{"compound": "Co on c-BN(001)", "method": "r2SCAN", "specific interface energy γ_i [J/m²]": 5.38}